{"compound": "Al₂NP", "space_group": "R3m, no. 160", "system": "at 2.5 GPa", "method": "DFT-LDA", "volume [Å^3/atom]": 14.4}